Compound & Case & Functional & Weight of Cu-centered 3d orbitals in the relaxed anion's excess-electron orbital [%] & Weight of Cu-centered 4s orbitals in the relaxed anion's excess-electron orbital [%] & Weight of H-centered 1s orbitals in the relaxed anion's excess-electron orbital [%] & RMS orbital radius of the additional electron in the relaxed negative ion [Å] \\
\hline
gaseous CuHF & name: fluorohydridocopper & ωB97M-V//ωB97X-D3(BJ) & 60 & 30 & 6 & 1.2 \\